First-principles data

Compound; Method; Volume [Å³ per atom]
defect chalcopyrite CdIn₂Se₄; DFT (PBE); 30.1